## Th(PO4)Cl [P21/c]
r²SCAN+rVV10 results
formation energy from the elements: -3.1 eV/atom

## Ac2CoAl2O7 [P-421m]
r²SCAN+U results
formation energy from the elements: -3.2 eV/atom

## BaIrGe$_2$P [I4mm, tetragonal]
r2SCAN meta-GGA results
formation energy from the elements: -0.7 eV/atom

## V$_4$O$_7$F$_6$ [R3, rhombohedral]
r²SCAN+U results
formation energy from the elements: -2.5 eV/atom

## RbInSn$_2$Br$_6$ [Pmc2$_1$, orthorhombic]
r²SCAN+rVV10 results
formation energy from the elements: -1.0 eV/atom

## La$_3$EuIr$_2$Si$_6$ [P6/mmm, hexagonal]
r2SCAN meta-GGA results
formation energy from the elements: -0.9 eV/atom

## TaReCo [Imma, orthorhombic]
DFT (PBE) results
formation energy from the elements: -0.2 eV/atom

## LiAlSi$_3$O$_8$ [P-4, tetragonal]
r2SCAN meta-GGA results
formation energy from the elements: -3.0 eV/atom